First-principles data

crystal & symmetry & functional & result \\
\hline
tetragonal Sr2Ca4GeO8 & I4/mmm & DFT (PBEsol) & K0 106 GPa \\
Ag2GeSe2Te & Imm2 & GAM & E_f -0.16 eV per atom \\